Simulation summary

r2SCAN+D3(BJ)+SOC gives WAu4 (I4/mmm) a formation energy per atom of 0.19 eV/atom.